First-principles data

Pd4RhCa5 in P4/mmm, #123; r2SCAN; N(E_F) 0.34 per eV per atom
Ba2La2Cu2Fe2O11 in P4mm; r2SCAN+U; N(E_F) 0.078 per eV per atom
Au3Zn2Al in Cmmm; r2SCAN; N(E_F) 0.20 per eV per atom
Y3Pt4Si4 in Immm; r2SCAN; N(E_F) 0.57 per eV per atom
SnY6Te5 in C2/m, #12; r2SCAN+rVV10; N(E_F) 0.46 per eV per atom
Al3Ga2Mg in C2/m, #12; r2SCAN; N(E_F) 0.37 per eV per atom
Ru2CaSb3 in Cmcm, #63; r2SCAN; N(E_F) 0.48 per eV per atom
BaNi2SnSb in P4/nmm; r2SCAN; N(E_F) 0.60 per eV per atom
Co2YLa2B2N3 in I4/mmm, #139; r2SCAN; N(E_F) 0.24 per eV per atom
Ir6NbHf in P4/mmm, #123; r2SCAN; N(E_F) 0.45 per eV per atom
OsWV2 in Fm-3m, #225; r2SCAN; N(E_F) 0.46 per eV per atom
BiHf5 in Cmmm, #65; r2SCAN; N(E_F) 1.12 per eV per atom
ordered Zr0.5Ti1.5Fe in P4/mmm, #123; r2SCAN; N(E_F) 0.91 per eV per atom
InZrMg2 in P4/mmm, #123; r2SCAN; N(E_F) 0.46 per eV per atom
Cu3PdCa2Sb4 in P-4m2, #115; r2SCAN; N(E_F) 0.35 per eV per atom
Zn6Pt3Ba2 in P-62m, #189; r2SCAN; N(E_F) 0.38 per eV per atom